First-principles data

Compound	Symmetry	Functional	Shear elastic modulus [GPa]	Elastic modulus (E) [GPa]
I4Rb6Se	R-3c	r²SCAN	5	12
Bi4SnTe7	P-3m1	r2SCAN+rVV10	20	49
AcAlCa	P6_3/mmc	r²SCAN	23	57
AgC3Ti4	P6_3/mmc	GGA-PBEsol	88	227
Cu2NaO2	Pnma	r²SCAN	36	93
GaGeTe	R-3m	r²SCAN	17	41
BaIrZn3	I4mm	r²SCAN	15	42
Ca3Cu4	Cmcm	r²SCAN	21	57
La5PbTe4	I4/m	r2SCAN+rVV10	29	75
La2Rh3Ga	R-3m	r²SCAN	41	111
GeMo24W7	Fm-3m	r²SCAN	128	333
KScSe2	R-3m	r²SCAN	29	71
BrIrPr	P-3m1	r2SCAN+rVV10	18	48
BiScSe3	Pnma	r2SCAN+rVV10	20	51
MoPd4	R-3m	r2SCAN+rVV10	57	158
NiSiTh	I4_1md	r²SCAN	42	114
wurtzite magnesium sulfide	P6_3mc	r²SCAN	21	56
Ga2O4V	Imma	r2SCAN+U+rVV10	83	218
GaSe2	P-1	r²SCAN	10	26
B8Si2Y5	P4/mbm	r²SCAN	106	249
Y5Si2Sb2	Cmce	r²SCAN	39	97
Co3Mn5	Im-3m	r2SCAN+rVV10	106	259
Hf3P	P42/n	r²SCAN	81	205
Rh3Te4	C2/m	r²SCAN	40	105
HfN4Sc5	C2/m	r²SCAN	109	264
gadolinium oxyselenide	P-3m1	r²SCAN	63	159
Ba24Cr7O48W	Cm	r²SCAN	16	41
D019 Fe3Ga	-	GGA-PBEsol	77	199
N4ScTi3	Cmmm	r²SCAN	194	472
GeO3Sc	P-31m	r²SCAN	53	139
Ru3Ta	Pm-3m	r²SCAN	137	358
wolframite-type scandium tantalate	-	r²SCAN	80	211